According to rev-vdW-DF2 with spin-orbit coupling, a rhombohedral-stacked MoSe2 bilayer in the AbA BcB configuration (-1% in-plane biaxial strain, sites labeled bottom to top, uppercase for anions and lowercase for cations) (remark: not checked against measurements) has a calculated energy band gap of 1.18 eV.